First-principles data

Compound & Space group & Theory & ε′(633 nm) & Imaginary dielectric function ε2(633 nm) \\
\hline
MgNi3Ga2 & P6/mmm & r2SCAN & -7.5 & 12 \\
Ti3AuC & P21/m & r2SCAN & -0.79 & 21 \\
GaPtGe & F-43m & r2SCAN & -6.3 & 16 \\
SnAg2Se2 & R-3m & r2SCAN & 18 & 12 \\
Al3CoTi2 & P6_3/mmc & r2SCAN & 0.39 & 24 \\
Al8Zn3Y3 & Immm & r2SCAN & 0.60 & 31 \\
PtPd2Sc4 & R-3m & r2SCAN & -4.7 & 12 \\
AlCuPd2 & P4/mmm & r2SCAN & -8.2 & 18 \\